## Sc2IBr2 (C2/m, No. 12)
HSEsol results
volume: 31.1 Å³/atom